Calculated properties

## cubic YMgAuZn (space group F-43m)
r2SCAN results
states at Fermi level with spin-orbit coupling: 0.50 per eV per atom

## tetragonal ordered Ta0.8Nb0.2Rh (space group P4/mmm)
r2SCAN results
states at Fermi level with spin-orbit coupling: 0.72 per eV per atom
cohesive energy with spin-orbit coupling: 6.76 eV/atom